Simulation summary

[rev-vdW-DF2] CH3C(CH2)CH3 adsorbed on Rh(111) (remark: this method missed its lab check on binding energies): harmonic free energy of adsorption at 10 Pa (200 °C) = -0.04 eV, harmonic free energy of adsorption at 10 Pa (300 °C) = 0.22 eV, harmonic free energy of adsorption at 10 Pa (400 °C) = 0.48 eV
[optB88-vdW//rev-vdW-DF2] cyclo[CH2CH2CH2CH2CH2CH2] adsorbed on Si-terminated C54-TiSi2(111) (remark: the same calculation in rev-vdW-DF2 missed its lab check on binding energies): harmonic free energy of adsorption at 10 Pa (200 °C) = 0.56 eV, harmonic free energy of adsorption at 10 Pa (300 °C) = 0.78 eV, harmonic free energy of adsorption at 10 Pa (400 °C) = 0.99 eV